DFT results

r2SCAN predicts that F6HgSi (R-3, No. 148) has a hole self-trapping energy of 1.24 eV and a depth of the self-trapped hole's level of 3.83 eV.
r2SCAN predicts that La3Mg2O14Sb3 (R-3m, No. 166) has a volume of 13.1 Å³/atom.